bare, unpassivated (0001) surface of the α polymorph of Al2O3, Cl atom (bonded to Si, and to Al of the surface; one of 2 alike) of intact adsorbed Si2Cl6, adsorbed at a surface density of 0.73 × 10¹⁴ per cm² / PBEsol ΔSCF on r²SCAN+rVV10 geometries (remark: its lab check passed, but had no case like this; at best metastable, as a reacted form is lower) / core-level Cl 2p3/2 binding energy (from the vacuum level of the adsorbate-free surface, calibrated to one measured line): 206.51 eV
hydroxylated monoclinic HfO2(-111), with 2.3 terminal OH and 2.3 bridging OH per nm², Cl atom (in Cl3Zr; bonded to Zr) of the adsorbed product of the step O-H* + ZrCl4 → O-ZrCl3* + HCl, coverage 0.76 per nm² / r²SCAN ΔSCF on r²SCAN+rVV10 geometries (remark: its lab check passed, but had no case like this; the product may have lower forms) / core-level Cl 2p3/2 binding energy (from the vacuum level of the adsorbate-free surface, calibrated to one measured line): 203.74 eV
a-InGaZnO4 with OH coverage of 6.9 nm⁻², Cl atom (bonded to Ga of the surface) of reacted SiH2Cl2 (split into ClH2Si (on O) and Cl (on Ga)), adsorbed at a surface density of 0.86 × 10¹⁴ per cm² / PBEsol ΔSCF on r²SCAN+rVV10 geometries (remark: its lab check passed, but had no case like this; one small patch, and a learned potential made the glass; the surface is metastable, as it has a lower form; other products may be lower) / core-level Cl 2p3/2 binding energy (from the vacuum level of the adsorbate-free surface, calibrated to one measured line): 203.48 eV
(0001) face of beta-Si3N4 bearing 6.0 NH2 and 6.0 NH species per square nanometre, Cl atom (in Cl3Hf; bonded to Hf) of the adsorbed product of the step N-H* + HfCl4 → N-HfCl3* + HCl, adsorbed at a surface density of 0.67 × 10¹⁴ per cm² / HSE06 ΔSCF on r²SCAN+rVV10 geometries (remark: its lab check passed, but had no case like this; the product may have lower forms) / core-level Cl 2p3/2 binding energy (from the vacuum level of the adsorbate-free surface, calibrated to one measured line): 202.11 eV
bare W(110) slab, Cl atom (bonded to 3 W of the surface; one of 2 alike) of reacted Cl2 (split into 2 × Cl (on W)), adsorbed at a surface density of 0.88 × 10¹⁴ per cm² / r²SCAN ΔSCF on r²SCAN+rVV10 geometries (remark: its lab check passed, but had no case like this; other products may be lower) / core-level Cl 2p3/2 binding energy (from the Fermi level, calibrated to one measured line): 199.63 eV
(111)-oriented CoSi2 with a bare surface ending in the atomic planes Si, Co, Si, Cl atom (in Cl5Si2; bonded to Si; one of 5 alike) of reacted Si2Cl6 (split into Cl5Si2 (on Co) and Cl (on Co and Si)), adsorbed at a surface density of 0.91 × 10¹⁴ per cm² / PBEsol ΔSCF on r²SCAN+rVV10 geometries (remark: its lab check passed, but had no case like this; other products may be lower; a charge-transfer final state, so the main line may lie higher) / core-level Cl 2p3/2 binding energy (from the Fermi level, calibrated to one measured line): 199.12 eV
bare Cu(111) slab, Cl atom (bonded to 3 Cu of the surface; one of 2 alike) of reacted GeCl2 (split into Ge (on Cu) and 2 × Cl (on Cu)), adsorbed at a surface density of 1.14 × 10¹⁴ per cm² / PBEsol ΔSCF on r²SCAN+rVV10 geometries (remark: its lab check passed, but had no case like this; other products may be lower) / core-level Cl 2p3/2 binding energy (from the Fermi level, calibrated to one measured line): 198.37 eV
0.25 ML O(hcp)/Ru(0001)-(2×2), Cl atom (in Cl3MoO; bonded to Mo) of reacted MoOCl4 (split into Cl3MoO (on O and Ru) and Cl (on Ru)), adsorbed at a surface density of 0.99 × 10¹⁴ per cm² / RPBE ΔSCF on r²SCAN+rVV10 geometries (remark: its lab check passed, but had no case like this; other products may be lower) / core-level Cl 2p3/2 binding energy (from the Fermi level, calibrated to one measured line): 197.56 eV
bare (100)-oriented silicon surface with asymmetric dimers in a primitive (2×2) pattern, Cl atom (bonded to Ga, and to Si of the surface; one of 2 alike) of intact adsorbed GaCl3, adsorbed at a surface density of 0.85 × 10¹⁴ per cm² / PBEsol ΔSCF on r²SCAN+rVV10 geometries (remark: its lab check passed, but had no case like this; partly dissociated, with a bond stretched by over 18%; at best metastable, as a reacted form is lower) / core-level Cl 2p3/2 binding energy (from the vacuum level of the adsorbate-free surface, calibrated to one measured line): 204.16 eV
bare Mo(110) slab, Cl atom (bonded to 3 Mo of the surface) of reacted SiMe3Cl (split into C3H9Si (on Mo) and Cl (on Mo)), adsorbed at a surface density of 0.89 × 10¹⁴ per cm² / RPBE ΔSCF on r²SCAN+rVV10 geometries (remark: its lab check passed, but had no case like this; other products may be lower) / core-level Cl 2p3/2 binding energy (from the Fermi level, calibrated to one measured line): 199.45 eV
clean (010)-oriented NiSi surface (Pnma convention, b shorter than a and c), Cl atom (in ClSi; bonded to Si) of reacted SiCl2 (split into ClSi (on Ni and Si) and Cl (on Si)), adsorbed at a surface density of 0.89 × 10¹⁴ per cm² / PBEsol ΔSCF on r²SCAN+rVV10 geometries (remark: its lab check passed, but had no case like this; the thin slab distorts; the surface is metastable, as it has a lower form; other products may be lower) / core-level Cl 2p3/2 binding energy (from the Fermi level, calibrated to one measured line): 198.55 eV
α-cristobalite SiO2(101) surface with 4.9 single silanol groups per nm², Cl atom (in CH3AlCl; bonded to Al; accepting an H bond from O) of the adsorbed product of the step O-H* + AlMe2Cl → O-AlMeCl* + CH4, adsorbed at a surface density of 0.61 × 10¹⁴ per cm² / HSE06 ΔSCF on r²SCAN+rVV10 geometries (remark: its lab check passed, but had no case like this; the product may have lower forms) / core-level Cl 2p3/2 binding energy (from the vacuum level of the adsorbate-free surface, calibrated to one measured line): 204.85 eV
clean (110) surface of RuAl, Cl atom (bonded to Al and 2 Ru of the surface; one of 2 alike) of reacted InCl3 (split into ClIn (on Ru) and 2 × Cl (on Al and Ru)), adsorbed at a surface density of 1.00 × 10¹⁴ per cm² / r²SCAN ΔSCF on r²SCAN+rVV10 geometries (remark: its lab check passed, but had no case like this; other products may be lower) / core-level Cl 2p3/2 binding energy (from the Fermi level, calibrated to one measured line): 198.81 eV
(111) surface of iridium with 25% of its fcc hollows occupied by oxygen in a 2×2 superstructure, Cl atom (bonded to Ti; one of 2 alike) of intact adsorbed TiCl4, adsorbed at a surface density of 0.98 × 10¹⁴ per cm² / PBEsol ΔSCF on r²SCAN+rVV10 geometries (remark: its lab check passed, but had no case like this) / core-level Cl 2p3/2 binding energy (from the Fermi level, calibrated to one measured line): 197.66 eV
bare Co(0001) slab, Cl atom (in Cl2Si; bonded to Si, and to Co of the surface) of reacted SiHCl3 (split into Cl2Si (on Co), H (on Co) and Cl (on Co)), adsorbed at a surface density of 1.19 × 10¹⁴ per cm² / r²SCAN ΔSCF on r²SCAN+rVV10 geometries (remark: its lab check passed, but had no case like this; other products may be lower) / core-level Cl 2p3/2 binding energy (from the Fermi level, calibrated to one measured line): 198.82 eV
gaseous thionyl chloride (SOCl2), Cl atom (bonded to S; one of 2 alike), free molecule / HSE06 ΔSCF on r²SCAN+rVV10 geometries / core-level Cl 2p3/2 binding energy (from the vacuum level, calibrated to one measured line): 206.45 eV / core-level Cl 2p3/2 binding-energy shift (relative to Cl bonded to H in gaseous HCl): -0.94 eV
bare Rh(111), Cl atom (bonded to Si) of intact adsorbed SiCl2, coverage 1.01 per nm² / PBEsol ΔSCF on r²SCAN+rVV10 geometries (remark: its lab check passed, but had no case like this; at best metastable, as a reacted form is lower) / core-level Cl 2p3/2 binding energy (from the Fermi level, calibrated to one measured line): 198.80 eV
clean (10-10) surface of AlN, Cl atom (bonded to Ti, and to Al of the surface; one of 4 alike) of intact adsorbed TiCl4, adsorbed at a surface density of 1.08 × 10¹⁴ per cm² / HSE06 ΔSCF on r²SCAN+rVV10 geometries (remark: its lab check passed, but had no case like this; partly dissociated, with a bond stretched by over 18%) / core-level Cl 2p3/2 binding energy (from the vacuum level of the adsorbate-free surface, calibrated to one measured line): 204.06 eV
clean (110) surface of NiAl, Cl atom (in Cl2Ga; bonded to Ga, and to Al of the surface) of reacted GaCl3 (split into Cl2Ga (on Al and Ni) and Cl (on Al and Ni)), adsorbed at a surface density of 1.08 × 10¹⁴ per cm² / RPBE ΔSCF on r²SCAN+rVV10 geometries (remark: its lab check passed, but had no case like this; other products may be lower) / core-level Cl 2p3/2 binding energy (from the Fermi level, calibrated to one measured line): 198.64 eV